| Compound | Symmetry | System | Functional | Remark | Result |
|---|---|---|---|---|---|
| Ge2 Pt1 | Fm$\bar{3}$m | (110) surface, 10.6 Å thick layer | hybrid DFT (HSE06) | - | density of states N(E) averaged over approximately E$_{F}$ ± 0.2 eV 0.282 states/eV per atom |
| U2Co2Sn | P4/mbm | - | PBEsol+SOC | doubtful | density of states N(E) averaged over approximately E$_{F}$ ± 0.2 eV 1.977 states/eV per atom; largest atomic spin magnetic moment 0.365 Bohr magnetons; largest orbital moment magnitude on any atom 0.454 Bohr magnetons |
| Mo1 Se4 Ta1 | Pm | nanosheet, 3-layer stack | r²SCAN+D3(BJ) | - | density of states N(E) averaged over approximately E$_{F}$ ± 0.2 eV 0.490 states/eV per atom |
| Li3 O4 Os1 | C2/m | (010) surface, 4.3 Å thick layer | DFT (r2SCAN) | not the ground state | density of states N(E) averaged over approximately E$_{F}$ ± 0.2 eV 0.246 states/eV per atom; spin polarization near E$_{F}$ 100 %; largest atomic spin magnetic moment 1.112 Bohr magnetons |
| Ba1 Cu2 In1 | P6$_{3}$/mmc | (10$\bar{1}$0) surface, 7.8 Å thick layer | DFT (PBEsol) | doubtful | density of states N(E) averaged over approximately E$_{F}$ ± 0.2 eV 0.501 states/eV per atom |
| Al1 Co3 Si5 | C2/c | (100) surface, 11.4 Å thick layer | r²SCAN+rVV10 | - | density of states N(E) averaged over approximately E$_{F}$ ± 0.2 eV 0.452 states/eV per atom |
| Co1 Mn2 O6 | C2/m | nanosheet, 2-layer stack | rVV10 | not the ground state | density of states N(E) averaged over approximately E$_{F}$ ± 0.2 eV 0.504 states/eV per atom; spin polarization near E$_{F}$ -31.08 %; largest atomic spin magnetic moment 2.538 Bohr magnetons |
| As1 Au1 La1 | - | (11$\bar{2}$0)-oriented film, film thickness ~9 Å, plane indexed on the ordered lattice, Ni replacing the outermost Au atoms | DFT (r2SCAN) | - | density of states N(E) averaged over approximately E$_{F}$ ± 0.2 eV 0.451 states/eV per atom |